First-principles data

| crystal | symmetry | system | functional | remark | electron affinity χ [eV] |
|---|---|---|---|---|---|
| InB3N4 | P3m1 | (11-20) surface, 5.5 Å film | r²SCAN | doubtful: the cells may differ in a second way, such as a distortion that only some of them made, so their differences needn't come from the stated change | 4.04 |
| AuGaTe2 | Ibam | sheet, 2 layers | rev-vdW-DF2 | - | 4.78 |
| In₄GaP₅ | I4̄ | (100) surface, 18.3 Å thick layer | PBEsol | - | 3.76 |
| LiSnBr3 | - | sheet | PBEsol | - | 3.71 |